- Si(100)-(2×1), with one H on each dimer atom, reaction EtOH → OEt* + H* (by O-H scission, opening one of the surface's Si-Si bonds; EtOH = ethanol), 1.18 nm² cell: HSE06-D3(BJ)//r2SCAN+rVV10 (remark: r2SCAN+rVV10 missed its lab check on barriers) activation barrier (from the adsorbed state) 1.13 eV, transition-state energy (relative to the separated reactants) 0.80 eV
- (101)-oriented α-cristobalite SiO₂ with 4.9 single surface silanol groups per square nanometer, etch step (*O)3Si(OH) + HCOOH(g) → (*O)2Si(OCHO)(OH) + *OH (HCOOH breaking the Si-O back bond), 1.63 nm² cell: HSE06-D3(BJ)//r2SCAN+rVV10 (remark: r2SCAN+rVV10 missed its lab check on barriers) activation barrier (from the adsorbed state) 1.70 eV, transition-state energy (relative to the separated reactants) 0.87 eV, reverse barrier 0.16 eV, overall barrier (largest rise from any state to a later one) 1.70 eV